When Nb2CoSr3O9 (C2/m, no. 12) is calculated with r2SCAN+U, the distance to the next valence band of its spin is 0.01 eV.

We ran r2SCAN+rVV10 shifted to the HSE06 gap on C12H16Cl2O3S (P-1, no. 2) and found that its refractive index at long wavelengths is 1.70, its electronic permittivity is 2.88, its refractive index at 589 nm is 1.72, its birefringence at long wavelengths is 0.207, its birefringence at 589 nm is 0.232 and its Abbe number is 34.

When Ga4PtRh3La2 (P-4m2, no. 115) is calculated with r2SCAN, the volume is 18.9 Å³/atom.

We ran r2SCAN on Ir5MoSc2B2 (P4/mbm, no. 127) and found that its states at the Fermi level is 0.45 per eV per atom.

When Sn3La7N2 (Cmmm, no. 65) is calculated with r2SCAN, the electrons per atom (filled shells, Sn 5p) is 2.9, the band centre from the Fermi level (filled shells, Sn 5p) is -1.81 eV, the electrons per atom (filled shells, N 2p) is 3.9 and the band centre from the Fermi level (filled shells, N 2p) is -3.25 eV.

When Li2CrVP2O10H2 (P-1, no. 2) is calculated with r2SCAN+U, the formation energy is -2.36 eV/atom.

When CsMnCr2O8 (P-1) is calculated with r2SCAN+U, the largest spin moment within a sphere is 3.26 μB.

We ran r2SCAN on SnCdCa (P-62m, no. 189) and found that its formation energy is -0.58 eV/atom.